First-principles data

Crystal & Space group & Method & Result \\
\hline
Ba$_3$Hf$_2$VO$_9$ & #12 & r2SCAN+U & mean phonon frequency (Ba) 111 cm-1; mean phonon frequency (Hf) 165 cm-1; mean phonon frequency (V) 295 cm-1; mean phonon frequency (O) 384 cm-1 \\
Ag$_3$ZnF$_6$ & #14 & r2SCAN and HSE06 & electronic permittivity 3.19; ionic permittivity 6.09; refractive index 1.79; birefringence 0.201; reflectance below the gap 0.080; electronic polarisability 13.7 Å³ per formula unit \\
Zr$_2$Ni$_2$AlSb & #122 & r2SCAN & elastic constant (C11) 258 GPa; elastic constant (C12) 72.1 GPa; elastic constant (C13) 70.6 GPa; elastic constant (C33) 251 GPa; elastic constant (C44) 74.5 GPa; elastic constant (C66) 74.9 GPa \\
CaBi & #194 & r2SCAN & highest phonon energy 22 meV \\